Calculated properties

| formula | system | method | remark | result |
|---|---|---|---|---|
| additional Sr atom in porous low-k organosilicate (SiCOH) containing two CH3 groups for every three Si | q = 0, average of the lowest-energy sites of the cells | r2SCAN meta-GGA | this method missed its lab check; the glass is a bond-switching model | distance from Sr to its nearest atom 2.25 Å |
| CO on clean GaP(110) | adsorbed as the whole molecule, 0.80 per square nanometre | r2SCAN+rVV10 | this method missed its lab check | adsorption energy (negative if bound) -0.52 eV |